low-density a-InGaZnO$_4$ (ρ = 5.24 g/cm³), In atom (neighbours O at 2.08, 2.14, 2.26 and 2.31 Å; nearest metal Zn at 3.21 Å; 1.8 Å from the defect) with the most spin in its sphere at an O vacancy (charge +1; the missing O was bonded to 1 In, 1 Ga and 1 Zn; nearest metals In at 1.8 Å, Zn at 2.1 Å, Ga at 2.8 Å, In at 3.0 Å and Ga at 3.3 Å)
functional: LAK on r²SCAN geometries
remark: not checked against measurements; a learned potential made the glass; the isotropic part lacks core polarization; this form is never the stable one in HSE06
isotropic part of the ¹¹⁵In hyperfine tensor: 4872 MHz
¹¹⁵In hyperfine coupling tensor principal component (smallest in magnitude): 4778 MHz
principal value of A(¹¹⁵In) with the second-largest magnitude: 4779 MHz
principal value of A(¹¹⁵In) with the largest magnitude: 5058 MHz

amorphous oxide of In and Ga in the atomic ratio 2:1, In atom (neighbours O at 2.12, 2.18, 2.26, 2.27, 2.31 and 2.37 Å; nearest metal In at 3.26 Å; 5.87 Å from the defect) at an O vacancy holding one H (charge 0; as H on metal; the missing O was bonded to 2 In and 1 Ga; nearest metals Ga at 1.9 Å, In at 2.2 Å, In at 2.3 Å, In at 3.4 Å and In at 3.5 Å)
functional: HSE06 on r²SCAN geometries
remark: not checked against measurements; a learned potential made the glass; this method's Ga and In couplings were 30 to 70% too small in two measured radicals; the isotropic part lacks core polarization; this form is never the stable one in HSE06
isotropic part of the ¹¹⁵In hyperfine tensor: 42.3 MHz
¹¹⁵In hyperfine coupling tensor principal component (smallest in magnitude): 41.6 MHz
principal value of A(¹¹⁵In) with the second-largest magnitude: 41.7 MHz
principal value of A(¹¹⁵In) with the largest magnitude: 43.8 MHz

amorphous In-Ga-Zn oxide (In:Ga:Zn = 5:1:6), In atom (neighbours O at 2.09, 2.09, 2.10, 2.14 and 2.34 Å; nearest metal Zn at 2.90 Å; 2.5 Å from the defect) at an O vacancy (charge +1; the missing O was bonded to 2 In and 2 Zn; nearest metals In at 2.0 Å, Zn at 2.0 Å, In at 2.5 Å, Zn at 2.7 Å and Zn at 3.1 Å)
functional: LAK on r²SCAN geometries
remark: not checked against measurements; a learned potential made the glass; it may ionize in a larger cell; the isotropic part lacks core polarization; this form is never the stable one in HSE06
isotropic part of the ¹¹⁵In hyperfine tensor: 407 MHz
¹¹⁵In hyperfine coupling tensor principal component (smallest in magnitude): 391 MHz
principal value of A(¹¹⁵In) with the second-largest magnitude: 393 MHz
principal value of A(¹¹⁵In) with the largest magnitude: 436 MHz

amorphous In-Ga-Zn oxide (In:Ga:Zn = 5:1:3), In atom (neighbours O at 2.06, 2.13 and 2.17 Å; nearest metal Zn at 2.71 Å; 2.14 Å from the defect) with the most spin in its sphere at an O vacancy holding one H (charge 0; as H on metal; the missing O was bonded to 2 In, 1 Ga and 1 Zn; nearest metals Ga at 2.0 Å, In at 2.1 Å, In at 2.2 Å, Zn at 2.4 Å and In at 3.4 Å)
functional: HSE06 on r²SCAN geometries
remark: not checked against measurements; a learned potential made the glass; this method's Ga and In couplings were 30 to 70% too small in two measured radicals; the isotropic part lacks core polarization; this form is never the stable one in HSE06
isotropic part of the ¹¹⁵In hyperfine tensor: 5499 MHz
¹¹⁵In hyperfine coupling tensor principal component (smallest in magnitude): 5388 MHz
principal value of A(¹¹⁵In) with the second-largest magnitude: 5390 MHz
principal value of A(¹¹⁵In) with the largest magnitude: 5720 MHz

amorphous In-Ga-Zn oxide (In:Ga:Zn = 1:1:2), In atom (neighbours O at 2.10, 2.11, 2.27 and 2.31 Å; nearest metal Zn at 3.11 Å; 1.95 Å from the defect) with the most spin in its sphere at an O vacancy (charge +1; the missing O was bonded to 2 In and 2 Zn; nearest metals In at 2.0 Å, Zn at 2.0 Å, In at 2.5 Å, Zn at 2.6 Å and Zn at 3.5 Å)
functional: LAK on r²SCAN geometries
remark: not checked against measurements; a learned potential made the glass; the isotropic part lacks core polarization; this form is never the stable one in HSE06
isotropic part of the ¹¹⁵In hyperfine tensor: 4797 MHz
¹¹⁵In hyperfine coupling tensor principal component (smallest in magnitude): 4679 MHz
principal value of A(¹¹⁵In) with the second-largest magnitude: 4682 MHz
principal value of A(¹¹⁵In) with the largest magnitude: 5031 MHz

amorphous InGaZnO_x (In/Ga/Zn molar ratio 1/2/1), In atom (neighbours O at 2.11, 2.19, 2.19, 2.26, 2.29 and 2.35 Å; nearest metal Ga at 3.12 Å; 4.2 Å from the defect) at an O vacancy holding one H (charge 0; as H on metal; the missing O was bonded to 1 In and 2 Ga; nearest metals In at 1.7 Å, Ga at 1.8 Å, In at 2.7 Å, Ga at 2.8 Å and Ga at 3.3 Å)
functional: DFT-r2SCAN
remark: not checked against measurements; a learned potential made the glass; it may ionize in a larger cell; this method's Ga and In couplings were 30 to 70% too small in two measured radicals; the isotropic part lacks core polarization; this form is never the stable one in HSE06
isotropic part of the ¹¹⁵In hyperfine tensor: 165 MHz
¹¹⁵In hyperfine coupling tensor principal component (smallest in magnitude): 162 MHz
principal value of A(¹¹⁵In) with the second-largest magnitude: 162 MHz
principal value of A(¹¹⁵In) with the largest magnitude: 170 MHz

amorphous InGaZnO_x (In/Ga/Zn molar ratio 2/1/3), In atom (neighbours O at 2.09, 2.13, 2.15, 2.15 and 2.23 Å; nearest metal Zn at 3.01 Å; 4.16 Å from the defect) at an O vacancy (charge +1; the missing O was bonded to 2 In, 1 Ga and 1 Zn; nearest metals In at 2.4 Å, In at 2.4 Å, Zn at 2.5 Å, Ga at 2.7 Å and Ga at 3.2 Å)
functional: LAK on r²SCAN geometries
remark: not checked against measurements; a learned potential made the glass; it may ionize in a larger cell; the isotropic part lacks core polarization; this form is never the stable one in HSE06
isotropic part of the ¹¹⁵In hyperfine tensor: 44.8 MHz
¹¹⁵In hyperfine coupling tensor principal component (smallest in magnitude): 42.6 MHz
principal value of A(¹¹⁵In) with the second-largest magnitude: 43.5 MHz
principal value of A(¹¹⁵In) with the largest magnitude: 48.2 MHz

amorphous oxide of In and Ga in the atomic ratio 1:1, In atom (neighbours O at 2.07, 2.15, 2.16 and 2.44 Å; nearest metal Ga at 3.32 Å; 2.15 Å from the defect) with the most spin in its sphere at an O vacancy (charge +1; the missing O was bonded to 2 In and 1 Ga; nearest metals In at 2.1 Å, In at 2.3 Å, Ga at 3.3 Å, In at 3.4 Å and In at 3.6 Å)
functional: DFT-r2SCAN
remark: not checked against measurements; a learned potential made the glass; it may ionize in a larger cell; this method's Ga and In couplings were 30 to 70% too small in two measured radicals; the isotropic part lacks core polarization; this form is never the stable one in HSE06
isotropic part of the ¹¹⁵In hyperfine tensor: 4641 MHz
¹¹⁵In hyperfine coupling tensor principal component (smallest in magnitude): 4577 MHz
principal value of A(¹¹⁵In) with the second-largest magnitude: 4579 MHz
principal value of A(¹¹⁵In) with the largest magnitude: 4766 MHz

amorphous InGaZnO_x (In/Ga/Zn molar ratio 2/1/1), In atom (neighbours O at 2.06, 2.15, 2.18, 2.20 and 2.28 Å; nearest metal In at 3.32 Å; 4.73 Å from the defect) at an O vacancy (charge +1; the missing O was bonded to 2 In and 2 Zn; nearest metals Zn at 1.8 Å, Zn at 1.9 Å, In at 2.0 Å, In at 2.4 Å and Ga at 3.7 Å)
functional: DFT-r2SCAN
remark: not checked against measurements; a learned potential made the glass; it may ionize in a larger cell; this method's Ga and In couplings were 30 to 70% too small in two measured radicals; the isotropic part lacks core polarization; this form is never the stable one in HSE06
isotropic part of the ¹¹⁵In hyperfine tensor: 191 MHz
¹¹⁵In hyperfine coupling tensor principal component (smallest in magnitude): 189 MHz
principal value of A(¹¹⁵In) with the second-largest magnitude: 189 MHz
principal value of A(¹¹⁵In) with the largest magnitude: 195 MHz

amorphous InGaZnO_x (In/Ga/Zn molar ratio 3/1/2), In atom (neighbours O at 2.05, 2.10, 2.11, 2.19 and 2.21 Å; nearest metal Zn at 2.98 Å; 5.01 Å from the defect) at an O vacancy holding one H (charge 0; as H on metal; the missing O was bonded to 3 In and 1 Ga; nearest metals In at 2.0 Å, Ga at 2.1 Å, In at 2.2 Å, In at 2.3 Å and Zn at 3.2 Å)
functional: DFT-r2SCAN
remark: not checked against measurements; a learned potential made the glass; it may ionize in a larger cell; this method's Ga and In couplings were 30 to 70% too small in two measured radicals; the isotropic part lacks core polarization; this form is never the stable one in HSE06
isotropic part of the ¹¹⁵In hyperfine tensor: 74.2 MHz
¹¹⁵In hyperfine coupling tensor principal component (smallest in magnitude): 72.1 MHz
principal value of A(¹¹⁵In) with the second-largest magnitude: 72.4 MHz
principal value of A(¹¹⁵In) with the largest magnitude: 78.0 MHz

amorphous InGaZnO_x (In/Ga/Zn molar ratio 2/1/2), In atom (neighbours O at 2.05, 2.13, 2.17, 2.17 and 2.33 Å; nearest metal Ga at 2.99 Å; 4.63 Å from the defect) at an O vacancy holding one H (charge 0; as H on metal; the missing O was bonded to 3 In and 1 Ga; nearest metals Ga at 1.8 Å, In at 2.4 Å, In at 2.5 Å, In at 2.6 Å and Ga at 3.4 Å)
functional: DFT-r2SCAN
remark: not checked against measurements; a learned potential made the glass; it may ionize in a larger cell; this method's Ga and In couplings were 30 to 70% too small in two measured radicals; the isotropic part lacks core polarization; this form is never the stable one in HSE06
isotropic part of the ¹¹⁵In hyperfine tensor: 190 MHz
¹¹⁵In hyperfine coupling tensor principal component (smallest in magnitude): 189 MHz
principal value of A(¹¹⁵In) with the second-largest magnitude: 190 MHz
principal value of A(¹¹⁵In) with the largest magnitude: 192 MHz

amorphous InGaZnO_x (In/Ga/Zn molar ratio 1/4/1), In atom (neighbours O at 2.08, 2.10, 2.12, 2.18, 2.21 and 2.51 Å; nearest metal Ga at 2.80 Å; 2.24 Å from the defect) at an O vacancy (charge +1; the missing O was bonded to 1 In and 2 Ga; nearest metals Ga at 1.5 Å, Ga at 1.8 Å, In at 2.2 Å, Ga at 3.4 Å and In at 3.4 Å)
functional: LAK on r²SCAN geometries
remark: not checked against measurements; a learned potential made the glass; the isotropic part lacks core polarization; this form is never the stable one in HSE06
isotropic part of the ¹¹⁵In hyperfine tensor: -42.2 MHz
¹¹⁵In hyperfine coupling tensor principal component (smallest in magnitude): -41.0 MHz
principal value of A(¹¹⁵In) with the second-largest magnitude: -42.0 MHz
principal value of A(¹¹⁵In) with the largest magnitude: -43.5 MHz